When the metathesis reaction WO2Cl2 + In(CH3)3 → WO2(CH3)Cl + In(CH3)2Cl in the gas phase is calculated with ωB97X-D3(BJ), the distance between the newly bonded W and C atoms in the first product is 2.10 angstrom, the Mayer's bond order for the new tungsten-carbon bond in the first-listed product is 1.06, the W Hirshfeld charge (first product) is 0.79 e, the In–Cl internuclear separation for the new bond in the second-listed product is 2.36 angstrom, the Mayer bond order of the second product's new indium–chlorine bond is 0.92 and the q_Hirshfeld(In) in product 2 is 0.62 e.
We ran r2SCAN on a regular Hf-O bond near the interface of HfO2/nitrided SiO2 on Si(001) (1.1 Å into the amorphous SiO2 from interface 2, the first interface of SiO2 with HfO2, total charge 0, reaction: Hf-O + HF → Hf-F + H-O) (remark: one path at one site in one model; may include a change elsewhere in the stack; no saddle lies above both ends; not checked against measurements) and found that its barrier for the forward reaction is 1.70 eV.